Simulation summary

At the LDA + Kubo-Greenwood on PBEsol geometries level, randomly placed Cl atoms on W sites in W [Im-3m] (6.0 per 100 lattice sites, atoms at rest, averaged over directions) (remark: spin-orbit coupling, which is left out, would probably raise it; many defects may have changed form on relaxing) shows a residual resistivity of 63.9 μΩ cm and a residual resistivity per defect concentration of 11 μΩ cm per % of sites.